{"formula": "TiSi₂", "sg": "Fddd, #70", "case": "vacancy-mediated ruthenium diffusion, Ti-site substitutional–vacancy pair, vacancy also on the Ti site, a shortest and c longest axis", "xc": "optB86b-vdW on r²SCAN geometries", "remark": "the same calculation in r2SCAN missed its lab check; an upper bound", "diffusion activation energy at constant vacancy concentration [eV]": 3.75}